Calculated properties

Co3Ni3Pt2 (Pmmn), (2,2) superlattice | DFT-PBEsol | arithmetic mean of the Voigt and Reuss shear moduli: 111.3 GPa | Hill Young's modulus EH: 289.5 GPa | Poisson's ratio from the Hill-averaged bulk and shear moduli: 0.301 | polycrystalline longitudinal elastic wave velocity vl: 5.442 km s⁻¹ | isotropic aggregate VS: 2.904 km s⁻¹ | Debye temperature (elastic): 425.6 K
ordered HfTa0.5Nb0.5Cr4 (P-4m2), (2,2) superlattice | DFT (r2SCAN) | volumetric mass density: 10.24 g cm⁻³ | nearest-neighbor distance averaged over all atoms: 2.604 Å | lattice parameter along the a axis: 4.933 Å | length of lattice vector c: 13.95 Å | mean Nb–neighbor distance (16 nearest neighbors): 2.926 Å | mean Ta–neighbor distance (16 nearest neighbors): 2.922 Å
Co3Ga (I4/mmm) | DFT-PBEsol (remark: doubtful) | length of lattice vector c: 6.800 Å
ZrTl3Cd3 (R-3m), (1,1) superlattice | WC | density of states N(E) averaged over approximately EF ± 0.4 eV: 0.376 states/eV per atom
ScFeSiSe (C2/m), (2,2) superlattice | DFT-PBEsol | volume: 16 Å³ per atom
Rb2MnBr2Cl2 (Cmm2), (2,2) superlattice | DFT-PBEsol (remark: not the ground state) | volume: 31 Å³ per atom
HfCu (P4/nmm) | PET-OMAD-S (machine-learned potential) | arithmetic mean of the Voigt and Reuss shear moduli: 53.71 GPa | Hill Young's modulus EH: 140.8 GPa | elastic tensor component C11: 165.4 GPa | elastic tensor component C12: 102.5 GPa | elastic tensor component C13: 99.73 GPa | elastic tensor component C33: 184.7 GPa
ZrSnS2Te2 (Cc) | DFT-PBEsol | volume: 28 Å³ per atom
LaCoIn2Bi (P4/mmm) | DFT-PBEsol | density of states N(E) averaged over approximately EF ± 0.4 eV: 0.715 states/eV per atom | arithmetic mean of the Voigt and Reuss shear moduli: 26.42 GPa | Hill Young's modulus EH: 70.42 GPa | elastic tensor component C11: 142.2 GPa | elastic tensor component C12: 41.04 GPa | elastic tensor component C13: 38.09 GPa
YNiCuZn (R3m) | DFT-PBEsol | density of states N(E) averaged over approximately EF ± 0.4 eV: 0.566 states/eV per atom
ordered BaZn2Si1.5Ge0.5 (Amm2) | DFT (r2SCAN) | density of states N(E) averaged over approximately EF ± 0.4 eV: 0.163 states/eV per atom
K6OSeS (P-3m1), (2,2) superlattice | DFT (r2SCAN) | volumetric mass density: 2.415 g cm⁻³ | nearest-neighbor distance averaged over all atoms: 2.729 Å | lattice parameter along the a axis: 7.298 Å | length of lattice vector c: 10.78 Å | mean Se–neighbor distance (12 nearest neighbors): 3.512 Å | mean S–neighbor distance (12 nearest neighbors): 3.483 Å
YBiO3 (P-3m1), (2,2) superlattice | hybrid DFT (HSE06) | arithmetic mean of the Voigt and Reuss shear moduli: 36.04 GPa | Hill Young's modulus EH: 99.67 GPa | elastic tensor component C11: 219.8 GPa | elastic tensor component C12: 141.0 GPa | elastic tensor component C13: 102.0 GPa | elastic tensor component C33: 171.9 GPa
CaMnO2 (Pmmn), (4,4) superlattice | DFT-PBEsol (remark: not the ground state) | theoretical Eg: 0.0 eV
Sr2LiCuP2 (Pmm2), 1 + 1 superlattice | rMS-RPBEl | volume: 22 Å³ per atom
MoWIrCo (P4/mmm), (2,2) superlattice | DFT-PBEsol | density of states N(E) averaged over approximately EF ± 0.4 eV: 0.656 states/eV per atom
MgSiAsP (I212121), 1 + 1 superlattice | DFT-PBEsol | heat of formation: -0.3 eV/atom
ordered Hf0.5Zr0.5Ni2Si2 (Cmme), (2,2) superlattice | DFT (r2SCAN) | volumetric mass density: 7.623 g cm⁻³ | nearest-neighbor distance averaged over all atoms: 2.374 Å | lattice parameter along the a axis: 5.288 Å | lattice parameter b: 9.613 Å | length of lattice vector c: 10.57 Å | mean Hf–neighbor distance (16 nearest neighbors): 2.961 Å
ZrTiGe (P4/nmm) | PET-OMAD-S (machine-learned potential) | heat of formation: -0.8 eV/atom
BAl2PSb2 (Imm2) | DFT-PBEsol | isotropic aggregate VS: 2.992 km s⁻¹ | Debye temperature (elastic): 354.3 K
Sr3Ca3Zn2 (Pmma), 2 + 2 superlattice | DFT (r2SCAN) | volumetric mass density: 2.834 g cm⁻³ | nearest-neighbor distance averaged over all atoms: 3.348 Å | lattice parameter along the a axis: 5.468 Å | lattice parameter b: 10.08 Å | length of lattice vector c: 10.92 Å | mean Sr–neighbor distance (12 nearest neighbors): 3.904 Å
Zr4RhFe (I422) | DFT (r2SCAN) | lattice parameter along the a axis: 6.360 Å | length of lattice vector c: 5.759 Å | volumetric mass density: 7.465 g cm⁻³ | nearest-neighbor distance averaged over all atoms: 2.750 Å | mean Fe–neighbor distance (10 nearest neighbors): 2.776 Å
Fe3Cd (Pm-3n) | DFT (LDA) | heat of formation: 0.4 eV/atom
CaMgSbH (P-6m2) | PET-MAD-S 1.6 (machine-learned potential) | bulk modulus: 46 GPa